formula  symmetry  system  functional  result
BeCu₂SiTeSe₃  Pm  -  DFT-PBEsol  density of states within about 0.4 eV of the Fermi level 0.290 states/eV per atom; energy relative to the P1 order with 67% unlike pairs 102.4 meV/atom
Au₃Ni₄In₂  C2/m  +2% biaxial strain parallel to (001), zero out-of-plane strain  DFT-PBEsol  density of states within about 0.2 eV of the Fermi level 0.584 states/eV per atom; energy relative to the unstrained cell 13.23 meV/atom; mean in-plane stress, positive in tension 6.816 GPa
CuSiF6  P-31c  -  DFT-r2SCAN  largest spin moment on one atom 0.829 μB
TaZrSe₂  P6₃/mmc  -  r2SCAN+SOC  energy of formation -0.61 eV/atom
CoRh₆Ni  I4/mmm  -  DFT-PBEsol  bulk modulus 269 GPa
CdIrNiGa  F-43m  -  DFT-PBEsol  energy of formation -0.10 eV/atom
CrPt₆As  P4/mmm  -  rSCAN  density of states within about 0.2 eV of the Fermi level 0.961 states/eV per atom; spin polarisation near the Fermi level 37.59 %; largest spin moment on one atom 3.089 μB
Cs2GeClBr3  Immm  -  SCAN+rVV10  hole mass (harmonic mean over directions) 0.175 m_e
Ti5Pb  Cmmm  +1% biaxial strain in the (001) plane, other dimensions held  DFT-r2SCAN  density of states within about 0.2 eV of the Fermi level 1.124 states/eV per atom; energy relative to the unstrained cell 1.841 meV/atom; mean in-plane stress, positive in tension 2.312 GPa
BaAg₂PbSSe₃  Cm  -  r2SCAN-L  density of states within about 0.2 eV of the Fermi level 0.583 states/eV per atom
CrFeCo₄Al₂  R3̄m  -  PBEsol+SOC  calculated band gap 0.00 eV
Rb₂Ge₃Te₅  C2/m  -  DFT-PBEsol  bulk modulus 19 GPa
Sr₂ScBiO₆  Fm3̄m  -  DFT-HSE06  calculated smallest direct gap 4.000 eV
ordered MoSe₀.₂₅Te₁.₇₅  P3m1  biaxial ε∥ = -3.6%, (0001) plane  r2SCAN+rVV10  strain normal to the (0001) plane 1.924 %
Hf₄MnPd₃  P4/mmm  -  BEEF-vdW  density of states within about 0.2 eV of the Fermi level 0.835 states/eV per atom
MoIrSi  P6̄2m  -  MACE-MPA-0 (machine-learned potential)  shear modulus (Hill average) 97.05 GPa; Young's modulus (Hill average) 261.4 GPa; elastic constant C11 402.5 GPa; elastic constant C12 219.9 GPa; elastic constant C13 243.5 GPa; elastic constant C33 348.2 GPa
MnCuZn₆  P4/mmm  biaxial ε∥ = +2%, (001) plane  DFT-PBEsol  density of states within about 0.2 eV of the Fermi level 0.330 states/eV per atom; spin polarisation near the Fermi level -20.09 %; largest spin moment on one atom 2.983 μB; energy relative to the unstrained cell 2.641 meV/atom; mean in-plane stress, positive in tension 1.566 GPa
monoclinic Cu₂SiS₃  Cc  at 10 GPa  DFT-PBEsol  hole mass (harmonic mean over directions) 0.556 m_e
Cs2K4I5Br  Amm2  +5.4% shear strain between [001] and [010]  DFT-PBEsol  hole mass (harmonic mean over directions) 1.070 m_e; energy relative to the unstrained cell 1.142 meV/atom; shear stress 0.151 GPa
Ta₃VO₈  I4̄2m  -  DFT-r2SCAN  volume 10.4 Å³/atom
Ba2PtNiS6  Fm-3m  at 3 GPa  PET-MAD-S 1.6 (machine-learned potential)  volume 20.6 Å³/atom
Pt₃Cu₅  Cmmm  -  DFT-r2SCAN  energy of formation -0.16 eV/atom
AgCdGaTe₃  P1  Cm ordered phase, 71% dissimilar pairs  DFT-r2SCAN  volume 32.2 Å³/atom
C₃H₃BrN₂Se₃  P2₁/m  -  DFT (LDA)  calculated smallest direct gap 1.511 eV